Computed values

When CaSc2Pt3 (P4/mmm) is calculated with DFT-PBEsol, the density of states within about 0.4 eV of the Fermi level is 0.500 states/eV per atom.
When a neutral In vacancy (VIn) in SnInAu (No. 186) (cell size N_atoms = 24) is calculated with DFT-HSE06, the density of states within about 0.4 eV of the Fermi level is 0.359 states/eV per atom.
When Co incorporated on the Ni sublattice (CoNi) (site 1 of 2) in Ni4SrO8 (No. 166) (25% Co substitution) is calculated with LDA+U, the density of states within about 0.4 eV of the Fermi level is 0.281 states/eV per atom, the spin polarisation near the Fermi level is 99.86 %, the net spin moment of the cell is 1 μB and the largest spin moment on one atom is 0.541 μB.
When C11b AlCr2 (No. 139) is calculated with r2SCAN+rVV10, the density of states within about 0.4 eV of the Fermi level is 0.707 states/eV per atom.